Computed values

Crystal & Space group & System & Method & d$_{min}$(Na–X) in bulk, X = any neighboring atom, charge state +1 [angstrom] & Löwdin partial charge of Na in the bulk for the +1 charge state [e] \\
\hline
zinc telluride & #216 & Na interstitial at the Te-core 30° Shockley partial dislocation, Burgers vector 1/6⟨112⟩, line along ⟨110⟩, glide plane (111), lowest core structure found, one defect per 17.3 Å of line & DFT (r2SCAN) & 2.83 & 0.57 \\